Computed values

hydrogen-passivated (2×1) reconstruction of the germanium (001) surface, outside the reaction site, reaction Ge2H6(g) → GeH3* + GeH3* (dissociative adsorption; GeH3 goes to the Sn atom and GeH3 to the Ge atom) at the two atoms of one dimer (bare Ge and bare Sn), 2.56 nm² cell
functional: r2SCAN+rVV10
remark: this method missed its lab check on barriers; a lower path may exist
ΔE‡ (from the adsorbed state): 1.15 eV
saddle-point energy relative to the separated reactants: 0.58 eV
energetic span of the reaction path (largest rise from any state to a later one): 1.15 eV

amorphous In-Ga-O with In:Ga = 1:5, O atom (bonded to 3 Ga; 3.94 Å from the defect) at an O vacancy holding two H (charge 0; as two H on metals; the missing O was bonded to 1 In and 3 Ga; nearest metals Ga at 2.1 Å, Ga at 2.1 Å, In at 2.3 Å, Ga at 2.8 Å and In at 3.5 Å)
functional: r2SCAN
remark: such values missed their lab check; a learned potential made the glass
¹⁷O quadrupolar coupling constant C_Q: 5.50 MHz
η (EFG): 0.48

(2×1) Si0.5Ge0.5(100) with one hydrogen atom chemisorbed on each atom of the surface dimers, etch step (*Ge)2(*GeH)Si(OH) + H2O(g) → (*Ge)(*GeH)Si(OH)2 + *GeH (H2O breaking the Si-Ge back bond), at the Si that starts bonded to O at 1.66, Ge at 2.39, Ge at 2.39 and Ge at 2.46 Å, whose 2.39 Å bond breaks, 1.22 nm² cell
functional: HSE06-D3(BJ)//r2SCAN+rVV10
remark: its k-points omit Γ, so the gap may be too wide; one random arrangement of the alloy
computed gap between the highest occupied and lowest unoccupied levels of the thin slab before reaction, including surface states: 2.03 eV
position of the slab's highest filled level prior to reaction, with the vacuum level set to zero: -5.14 eV
slab LUMO energy vs. vacuum before the reaction step: -3.10 eV
computed band gap of the thin slab at the transition state, including surface states: 1.76 eV
computed electronic band gap of the product-adsorbed thin slab, with surface states included: 2.13 eV

gas-phase reaction RuF5 → RuF4 + F
functional: a collision-limit estimate on r2SCAN-D4//PBE0-D3(BJ)
remark: not checked against measurements
log₁₀ of the upper-bound high-pressure-limit rate coefficient in s⁻¹ at 200 °C: -15.4
log₁₀ of the upper-bound high-pressure-limit rate coefficient in s⁻¹ at 300 °C: -9.7
log₁₀ of the upper-bound high-pressure-limit rate coefficient in s⁻¹ at 400 °C: -5.8

wurtzite ZnO with 33.3% Be on the cation sublattice, stress-free, one quasi-random Zn32Be16O48 cell
functional: LDA
remark: not checked against measurements
ε_⊥^S (static, E ⊥ c): 8.91
static k value along c at fixed strain: 9.50

metallic rhodium [Fm-3m], unsupported (100) film with a thickness of 1.14 nm, made, 6 atomic layers, with 6.9 F atoms/nm² adsorbed in an ordered layer on the top face, 300 K, current along [011]
functional: PBEsol on rescaled r2SCAN geometries
remark: not checked against measurements
Sharvin conductance per width G_Sh/W at a Fermi-level offset of -0.2 eV: 21.1 G₀/nm
Sharvin conductance per width G_Sh/W at a Fermi-level offset of -0.1 eV: 20.1 G₀/nm
Sharvin conductance per width G_Sh/W at a Fermi-level offset of +0.1 eV: 18.1 G₀/nm
Sharvin conductance per width G_Sh/W at a Fermi-level offset of +0.2 eV: 18.3 G₀/nm

amorphous In2O3, O atom (bonded to 4 In; 3.63 Å from the defect) at an O vacancy holding two H (charge +2; as one H on metal and a hydroxyl; the missing O was bonded to 4 In; nearest metals In at 2.0 Å, In at 2.3 Å, In at 2.4 Å, In at 3.0 Å and In at 3.7 Å)
functional: LAK on r2SCAN geometries
remark: such values missed their lab check; a learned potential made the glass
¹⁷O quadrupolar coupling constant C_Q: 1.47 MHz

a-Al2O3 slab with 7.2 surface OH per nm², reaction O-H* + BCl3 → O-BCl2* + HCl, 1.11 nm² cell
functional: HSE06-D3(BJ)//r2SCAN+rVV10
remark: not checked against measurements; one patch of a glass that a learned potential made; the slab has a lower form
overall energy change from isolated reactants to isolated products (with annealing of the surface): -1.28 eV

amorphous In-Ga-Zn-O (In:Ga:Zn = 10:1:1), In atom (neighbours O at 2.15, 2.17, 2.17, 2.19, 2.20 and 2.26 Å; nearest metal Ga at 3.02 Å; 5.28 Å from the defect) at an O vacancy (charge +1; the missing O was bonded to 3 In; nearest metals In at 1.7 Å, In at 2.1 Å, In at 2.7 Å, In at 3.0 Å and In at 3.5 Å)
functional: r2SCAN
remark: a learned potential made the glass; the structure isn't a minimum in HSE06; this form is never the stable one in HSE06
s-like net spin within the atom's PAW radius: 0.001 electrons
p-orbital spin population in the atom's PAW sphere: 0.001 electrons
spin-up minus spin-down d occupation in the atom's PAW sphere: 0.001 electrons

gallium(III) arsenide, vacancy–C complex (Va_As–C_As), charge +2, atom: C with 4 Ga at 1.98 to 2.09 Å, part of the defect
functional: r2SCAN
QTAIM atomic charge of C in the ground state: -1.24 e

bare Mo(110), C atom (bonded to 2 H, C and Ru, and to 3 Mo of the surface) of intact adsorbed (2,4-dimethylpentadienyl)(ethylcyclopentadienyl)ruthenium, coverage 0.89 per nm²
functional: r2SCAN on r2SCAN+rVV10 geometries
remark: partly dissociated, with a bond stretched by over 18%
Q_Bader of C (ground state): -0.50 e
Bader charge of C with the core hole (hole charge included): -1.18 e
increase in the adsorbate's Bader electron population with the core hole (an overestimate of the charge transfer): 0.79

amorphous In-Ga-Zn oxide (In:Ga:Zn = 4:2:3), In atom (bonded to 5 O; 3.90 Å from the defect) at interstitial H (charge -1; as H on metal; nearest metals In at 1.7 Å, In at 2.4 Å, In at 3.1 Å, Zn at 3.3 Å and Zn at 3.6 Å)
functional: r2SCAN
remark: such values missed their lab check, which had only other elements; a learned potential made the glass; usually not the lowest form at this charge
¹¹⁵In NMR quadrupolar coupling parameter C_Q: -215 MHz
η (EFG): 0.77